Calculated properties

CoNiB2 (Amm2), (010) surface plane, thickness t = 5.8 Å by LDA (remark: doubtful: it includes the strain energy of another functional's geometry) → surface formation energy 3.37 J/m²
AgAl (R-3m), (10-11) surface plane, thickness t = 7.7 Å by r2SCAN → work function Φ 4.08 eV
ordered GaAs0.8Sb0.2 (R3m), (11-20) surface plane, thickness t = 6.2 Å by PBE → average nearest-neighbor distance ⟨dNN⟩ 2.500 angstrom, film thickness (nucleus to nucleus) 5.000 angstrom, minimum interatomic distance 2.462 angstrom
NiO, atomically thin sheet by PBE → unit cell dimension a 2.704 angstrom, average nearest-neighbor distance ⟨dNN⟩ 1.912 angstrom, out-of-plane distance between the outermost atoms 0.000 angstrom, average distance between Ni and its 4 nearest neighbours 1.912 angstrom